First-principles data

With r²SCAN, we obtain for a neutral Ca vacancy in CaH2O2 [P-3m1] (45-atom cell, from the pure elements) a defect formation energy of 11.10 eV.